First-principles data

Task: estimate the SevenNet-l3i5 (machine-learned potential) result for orthorhombic CuNi₂In (space group Cmcm, orthorhombic).
Answer: K_0 141 GPa

Task: estimate the N12 result for tetragonal Ca₂AsH (space group P4/nmm, tetragonal).
Answer: atomic volume 19.2 Å^3/atom

Q: What does PBEsol give for orthorhombic Fe₁₂GaGe₃ (space group Imm2, orthorhombic)?
A: The net spin moment is 1.55 μ_B/atom.

Q: What does PBEsol give for a neutral Pd_Ag center (site 1 of 3) in monoclinic Pd₂Ag₅ (space group C2/m, monoclinic) (simulation box of 28 atoms)?
A: The DOS near E_F (about ±0.4 eV) is 0.298 states/eV per atom.

Task: estimate the BEEF-vdW result for a neutral V_N center (site 8 of 8) in monoclinic Hf₃Zr₄TiN₈ (space group Cm, monoclinic) (simulation box of 48 atoms).
Answer: DOS near E_F (about ±0.4 eV) 0.350 states/eV per atom

Q: What does r2SCAN+D3(BJ) give for Zn2In4Se7S (space group Pm) (remark: doubtful: it includes the strain energy of another functional's geometry)?
A: The ΔE_mix vs. R3m ZnIn₂S₄ and R3m ZnIn₂Se₄ is 3.069 meV/atom.

Q: What does PBEsol give for the (100) surface of MnFeSn4 (space group I422) (6.5 Å film)?
A: The workfunction is 4.22 eV.

Q: What does r2SCAN give for a neutral Ta_Nb center in trigonal Ta₄Nb₂C₃ (space group P31m, trigonal) (simulation box of 27 atoms)?
A: The mean outward displacement of first-shell atoms from the defect site is -0.010 Å and the maximum atomic displacement in the host lattice is 0.010 Å.

Q: What does PBEsol give for tetragonal Fe₇Co (space group P4/mmm, tetragonal)?
A: The unit-cell parameter a is 3.955 Å and the lattice constant c is 5.597 Å.

Task: estimate the MACE-MPA-0 (machine-learned potential) result for a Mo_Te center (site 2 of 5) in rhombohedral Ga₇Te₁₀ (space group R32, rhombohedral) (1/20 substitution).
Answer: energy of substitution 4.47 eV

Task: estimate the HSE06 result for a neutral V_Hf center in monoclinic SnHf₂MoS₈ (space group C2/m, monoclinic) (vs. pure elements, 24 atoms/cell) (remark: doubtful: it includes the strain energy of another functional's geometry).
Answer: defect formation energy 7.27 eV

Task: estimate the HSE06 result for an In_Cr center in monoclinic CrWN₂ (space group Cm, monoclinic) (1/8 substitution) (remark: doubtful: it includes the strain energy of another functional's geometry).
Answer: energy of substitution 2.82 eV

Task: estimate the HSE06 result for tetragonal MgHf₄In₅ (space group P4/mmm, tetragonal).
Answer: theoretical band gap 0.00 eV

Q: What does HSE06 give for Ag3PtAu4Al8 (space group P1)?
A: The atomic volume is 16.9 Å^3/atom.

Task: estimate the r2SCAN result for a Mo_Bi center in trigonal Pd₂BiTe₃ (space group P3̄m1, trigonal) (1/6 substitution).
Answer: average nearest-neighbor distance at the 3-coordinate dopant site 2.756 Å and volume change per atom 0.313 %

Task: estimate the r2SCAN result for a Ni_Rh center in cubic TaMn₄Rh (space group F4̄3m, cubic) (1/4 substitution).
Answer: energy of substitution 0.77 eV

Q: What does HSE06 give for the (001) surface of Ag4SnSe5 (space group I4/m) (10.9 Å film)?
A: The theoretical band gap is 0.00 eV.

Q: What does rMS-RPBEl give for the monoclinic InAl₄PAs₄ (010) surface (space group Cm, monoclinic) (8.1 Å thick layer) (remark: doubtful: it includes the strain energy of another functional's geometry)?
A: The surface energy γ is 0.65 J/m^2.

Task: estimate the r2SCAN result for a neutral Sb-on-Cu antisite (site 1 of 3) in Ba2Cu4GeSb3 (space group P-4m2) (30-atom cell).
Answer: DOS near E_F (about ±0.4 eV) 0.327 states/eV per atom

Task: estimate the PBEsol result for a neutral V_Mn center (12-fold site) in monoclinic TiMn₁₂ (space group C2/m, monoclinic) (simulation box of 26 atoms).
Answer: mean outward displacement of first-shell atoms from the defect site -0.040 Å and maximum atomic displacement in the host lattice 0.135 Å

Q: What does HSEsol give for Mn substituting for Pt in B20 PtAl (space group P213) (3.12% Mn) (remark: doubtful)?
A: The total spin moment per cell is 4.4 μB.

Task: estimate the PBEsol result for Ag substituting for Pd in PdF4 (space group I41md) (1 in 8).
Answer: total spin moment per cell 1 μB and largest atomic spin magnetic moment 0.175 μB

Task: estimate the r2SCAN result for a neutral V_In center (site 3 of 3) in monoclinic Y₃In₃Ga₂N₈ (space group Pm, monoclinic) (vs. pure elements, 32 atoms/cell).
Answer: defect formation energy 6.11 eV

Task: estimate the r2SCAN result for the trigonal Sr₂CdO₃ (101̄0) surface (space group P3̄m1, trigonal) (12.3 Å thick layer).
Answer: surface energy γ 1.37 J/m^2